Simulation summary

When the Li-Y-Sn compound LiYSn (#216) is calculated with HSE06, the theoretical lowest direct bandgap is 1.17 eV.
When the K-Gd-Ag compound KGdAg$_{4}$ (#216) is calculated with r2SCAN, the magnetic moment per atom is 0.00 Bohr magnetons per atom.